First-principles data

PBEsol on r2SCAN geometries run on (2×1)-reconstructed silicon (100) surface with one hydrogen atom bonded to each dimer atom, one impact of a neutral 50 eV Ar atom, incident at 75° from the normal, on a line that passes 1.98 Å from H 1.4 Å above the top and 1.01 Å from H 1.4 Å above the top, slab at 0 K, at the moment of the greatest force on the projectile (remark: not checked against measurements; one trajectory, not a mean) finished: potential energy (relative to the slab at rest and the projectile far away) = 2.25 eV
r2SCAN+rVV10 run on layered hexagonal (held flat) AlN with Mg on 25% of the cation sites and Hf on 25% of the cation sites, with the dopants filling whole columns along c, fully relaxed Al₂₄Mg₁₂Hf₁₂N₄₈ supercell (remark: not checked against measurements) finished: lattice constant a = 3.451 Å, lattice constant c = 4.403 Å
r2SCAN+rVV10 run on CF₄ adsorbate on the clean (111) surface of platinum, molecular adsorbate, areal density 0.94 nm⁻² finished: deformation energy of the surface = 0.00 eV, deformation energy of the adsorbate = 0.00 eV, interaction energy of the deformed adsorbate and surface = -0.27 eV, nonlocal dispersion term of the adsorption energy = -0.20 eV, zero-point energy change on adsorption = 0.01 eV, highest harmonic wavenumber of the adsorbate = 1242 cm-1
optB88-vdW//rev-vdW-DF2 run on decomposition CH₃NCH₂* → CH₃N* + CH₂* on θ-CuAl₂(101) with Al/Cu termination (remark: not checked against measurements) finished: reaction energy (each species adsorbed separately) = -0.24 eV
DD-PBE0 on HSE06 geometries run on wurtzite GaN (space group P63mc), B on Ga's site next to Cd on Ga's site, charge 0, spin 1/2, about C1 symmetry, nucleus: Ga with 4 N at 1.93 to 2.03 Å, 2.03 Å from the atom with the most spin finished: quadrupole coupling eQVzz/h of ⁶⁹Ga = 21.5 MHz, net spin on the atom (in its Voronoi cell) = -0.006 electrons
PBE0-D3(BJ)//ωB97X-D3(BJ) run on gas-phase dissociative ionization e⁻ + SeCl(OtBu) → Se(OtBu) + Cl⁺ + 2 e⁻ (remark: not checked against measurements) finished: thermochemical threshold energy at 0 K = 15.64 eV
transition-state theory on rev-vdW-DF2//r2SCAN+rVV10 run on otherwise clean Si₀.₅Ge₀.₅(001)-(2×1) coherently strained to Si (−2.0% strain), reaction NH* → N* + H* (decomposition of an adsorbed fragment; the group's H moves to a surface Ge atom that is bonded to its site) bridging neighbouring atoms of two dimers in one row (Si and Si), periodic surface cell, 2.36 nm² (remark: r2SCAN+rVV10 missed its lab check on barriers; one random arrangement of the alloy; the surface rearranged as it relaxed) finished: log10 of the rate constant of crossing the barrier in s⁻¹ (400 °C) = -0.5, log10 of the rate constant of crossing the barrier in s⁻¹ (600 °C) = 2.6, log10 of the rate constant of crossing the barrier in s⁻¹ (800 °C) = 4.6, log10 of the rate constant of crossing the barrier in s⁻¹ (1000 °C) = 6.0
optB86b-vdW run on 6L MoS₂ (AbA BcB AbA BcB CaC AbA), stacking listed bottom to top, anions in uppercase (remark: not checked against measurements) finished: spacing between the facing atomic planes of layers 1 and 2 (from the bottom) = 3.037 Å, spacing between the facing atomic planes of layers 2 and 3 (from the bottom) = 3.036 Å, spacing between the facing atomic planes of layers 3 and 4 (from the bottom) = 3.036 Å, spacing between the facing atomic planes of layers 4 and 5 (from the bottom) = 3.035 Å, spacing between the facing atomic planes of layers 5 and 6 (from the bottom) = 3.038 Å
r2SCAN+rVV10 run on adsorbed Co 5-mer on clean rutile-type TiO₂(110), most favorable adsorption geometry found, cluster unreacted with the surface (remark: this method missed its lab check; depends on the slab's thickness) finished: binding energy per atom against free atoms (positive if bound) = 3.34 eV
HSE06 hybrid DFT run on CuAu-I ordered InGaAs2 (space group P-4m2), Fe on Ga's site, net spin 5 μB at charge 0 and 4 μB at charge -1 (remark: such energies were too low in their lab check) finished: vertical emission energy if radiative (electron capture at charge 0) = 0.33 eV, vertical photoionization energy (electron release from charge -1) = 0.51 eV, vertical emission energy if radiative (hole capture at charge -1) = 0.12 eV, vertical photoionization energy (hole release from charge 0) = 0.30 eV
r2SCAN meta-GGA run on rutile germanium dioxide, Ir-on-Ge substitution, lowest-energy structure taken separately for each charge (remark: the supercell may bias an open shell's anisotropy; not checked against measurements) finished: lowest principal value of the elastic dipole (positive if it expands the crystal) (charge +1, Fermi level at the valence band top) = 5.4 eV, middle principal value of the elastic dipole (positive if it expands the crystal) (charge +1, Fermi level at the valence band top) = 6.2 eV, highest principal value of the elastic dipole (positive if it expands the crystal) (charge +1, Fermi level at the valence band top) = 13.1 eV
r2SCAN meta-GGA run on ruthenium (Ru) (space group P6₃/mmc), ordered alloy with aluminum at a site fraction x = 1/16 on the ruthenium sublattice, neutral Ru₁₅Al supercell, space group P6̄m2, uniaxial tension along [0001], all other stress components relaxed (remark: run without spin, though a magnetic state lies lower at the highest stress) finished: distance between the Ru-Ru neighbours that the load stretches most (at 12.5% tensile strain) = 3.015 Å, distance between the Ru-Ru neighbours that the load stretches most (at 15% tensile strain) = 3.111 Å, distance between the Ru-Ru neighbours that the load stretches most (at 17.5% tensile strain) = 3.200 Å
r2SCAN+rVV10 run on initially clean, unterminated 4H-SiC(112̄0) after adsorbing 1.9 nm⁻² of H, reaction 1/2 H2(g) → H(surface), 1.07 nm^2 surface supercell (remark: this method missed its lab check on metals) finished: mean reaction energy (from zero up to this coverage) = -1.27 eV
r2SCAN meta-GGA run on NbC (space group Fm-3m), In migration by the vacancy mechanism, on C's site, paired with a vacancy of C (remark: not checked against measurements) finished: solute-vacancy binding energy (positive if they attract) = -0.06 eV
r2SCAN molecular dynamics run on gallium antimonide (GaSb) (space group F4̄3m), primary Sb recoil, 144-atom simulation box at 0 K, one trajectory at recoil energy 14.3 eV, 4 bonded Ga neighbours, knock-on along [-0.2 -1 -0.57] at 29° to the direction towards one of them, Ga atom 2.3 Å forward along the recoil axis and 1.3 Å off it finished: kinetic energy of the struck atom (at 865.62 fs) = 0.57 eV
r2SCAN+rVV10 on r2SCAN geometries run on Sc atom inserted into amorphous Si₂N₂O, charge state +1, averaged over cells (remark: not checked against measurements; a learned potential made the glass; a lower path may be missing; the guest binds to a flaw of the glass in some cells; the glass settles at the lowest site, which raises the barrier) finished: barrier to migrate 10 Å from its lowest site = 3.94 eV
PBEsol ΔSCF on r2SCAN+rVV10 geometries run on hydroxylated cubic bixbyite In₂O₃(111) (3.4 bridging OH/nm²), Cl atom (bonded to 2 In of the surface) of reacted SiMe3Cl (split into C3H9Si (on O) and Cl (on In)), adsorption density 0.56 nm⁻² (remark: not checked against measurements; other products may be lower) finished: core-level Cl 2p3/2 binding-energy shift (relative to Cl bonded to Si in gaseous SiMe3Cl) = -2.92 eV
r2SCAN meta-GGA run on indium gallium oxide (amorphous, 2 In per 1 Ga), In atom (bonded to 6 O; 3.39 Å from the defect) at an O vacancy (charge +2; the missing O was bonded to 3 In; nearest metals In at 2.3 Å, In at 2.6 Å, Ga at 2.9 Å, In at 3.3 Å and Ga at 3.4 Å) (remark: such values missed their lab check, which had only other elements; a learned potential made the glass) finished: quadrupole coupling C_Q of ¹¹⁵In = -340 MHz, field-gradient asymmetry η = 0.56
HSE06 on r2SCAN geometries run on indium gallium oxide (amorphous, 3 In per 1 Ga), O atom (bonded to 3 In at 2.01 to 2.05 Å), defect-free, melt-quenched sample 5 (remark: such values missed their lab check; a learned potential made the glass) finished: quadrupole coupling C_Q of ¹⁷O = 5.33 MHz
rev-vdW-DF2 with spin-orbit coupling run on a 4-layer stack of GaS in AbbA CaaC AccA CaaC stacking, sites lettered from the bottom, anions in capitals (remark: not checked against measurements) finished: valence band maximum relative to the vacuum above (at 0.07 of the way from Γ to K) = -5.928 eV, share of the valence band maximum on layer 1 from the bottom = 16 %, share of the valence band maximum on layer 2 from the bottom = 37 %, share of the valence band maximum on layer 3 from the bottom = 34 %, share of the valence band maximum on layer 4 from the bottom = 13 %, conduction band minimum relative to the vacuum above (at Γ) = -4.167 eV
G0W0@ωB97X-D3(BJ)//ωB97X-D3(BJ) run on gaseous SeCl(NCO), name: chloro(isocyanato)selenium (remark: not checked against measurements) finished: binding energy of occupied level 9 (counted from the highest, with levels of like energy grouped) = 22.9 eV, binding energy of occupied level 10 (counted from the highest, with levels of like energy grouped) = 26.6 eV, binding energy of occupied level 11 (counted from the highest, with levels of like energy grouped) = 29.8 eV, binding energy of occupied level 12 (counted from the highest, with levels of like energy grouped) = 34.5 eV
transition-state theory on PBEsol with r2SCAN+rVV10's prefactor run on single adatom of W on Mo(110) with one quarter of its top-layer sites taken by Au (remark: not checked against measurements; the adatom is metastable, as it's lower once it enters or rearranges the surface; the added element's arrangement is assumed; the prefactor is assumed, and may be tenfold off) finished: rate per path of exchange with a surface atom (25 °C) = 0.00057 s⁻¹, rate per path of exchange with a surface atom (100 °C) = 0.78 s⁻¹, rate per path of exchange with a surface atom (250 °C) = 3000 s⁻¹, rate per path of exchange with a surface atom (400 °C) = 280000 s⁻¹
r2SCAN meta-GGA run on platinum dialuminide (PtAl₂) (space group Fm3̄m), Ga diffusing by the vacancy mechanism, substitutional on the Al site, paired with an Al vacancy, chemical potentials limited by the elemental phases or spontaneous vacancy formation, competing compounds neglected (remark: this method missed its lab check; diffusion in real samples may be far faster) finished: activation energy of diffusion with equilibrium vacancies (Pt-rich) = 1.99 eV, activation energy of diffusion with equilibrium vacancies (Al-rich) = 3.44 eV
r2SCAN meta-GGA run on germanium-I, B–Li complex (B_{Ge}–Liᵢ), at the measured lattice, charge 0, C3v symmetry, local vibrational mode: the 4th highest of 4 (remark: may depend on the cell's size and k-points) finished: share of the mode's kinetic energy (on a Ge 2.20 Å from the defect's B, the 2nd highest in share of 3 such) = 0.02, share of the mode's kinetic energy (on a Ge 2.20 Å from the defect's B, the 3rd highest in share of 3 such) = 0.02, angle of the motion from a ⟨111⟩ direction (for the defect's Li) = 3 degrees